Computed values

At the HSE06 level, rock-salt ZnO in Fm-3m (-1.5% [001] uniaxial strain) shows a calculated minimum vertical band gap of 3.914 eV, a strain energy per atom of 1.013 meV per atom and a stress along the uniaxial loading direction (positive for tension) of -2.259 GPa. As measured, unstrained ZnO (wurtzite, P63mc) has a band gap of 3.37 eV (bulk).

According to RS-DDH, NO2 in P-1 (at 6 GPa) has a calculated energy band gap of 5.49 eV.

According to PBEsol, Ca2RuPtO6 in C2/m has a V/N of 11.1 Å³/atom.

According to SCAN+rVV10, Cu4Ag2Al9 in C2/m has a density of states N(E) averaged over approximately E_F ± 0.4 eV of 0.307 states/eV per atom.